Simulation summary

| Compound | System | Theory | Average Bader charge per Mg atom [e] | Average Bader charge per Hf atom [e] | Average Bader charge per Zr atom [e] | Average Bader charge per O atom [e] |
|---|---|---|---|---|---|---|
| Mg-doped antipolar orthorhombic Pbca Hf0.5Zr0.5O2 with 3.12% Mg on the cation sites and 1.56% charge-compensating O vacancies on the O sites | epitaxially strained to the (001) plane of the polar phase at +1% biaxial strain, in its own lowest-energy orientation, single Zr16Hf15MgO63 SQS | r2SCAN+rVV10 | 1.77 | 2.73 | 2.69 | -1.36 |